amorphous SiO2 with 4.1×10¹⁴ OH/cm², reaction [C5H9O2]* + HfCp(NMe2)3 → NMe2* + [C5H9O2]Hf(C5H5)(NMe2)2 (HfCp(NMe2)3 = (cyclopentadienyl)tris(dimethylamido)hafnium) at a full inhibitor layer of pivalic acid (bound by tBuCOOH + OH* → C5H9O2* + H2O; 2.8 per nm²), 1.45 nm² periodic slab model
functional: r²SCAN+rVV10
remark: a spectator ligand has slipped on or left its metal; one patch of a glass that a learned potential made; the slab has a lower form
Bader charge of the reacting Si atom at the transition state: 3.27 e
Bader charge of the reacting O atom at the transition state: -1.31 e
Bader charge of the reacting Hf atom at the transition state: 2.43 e
Bader charge of the reacting N atom at the transition state: -1.44 e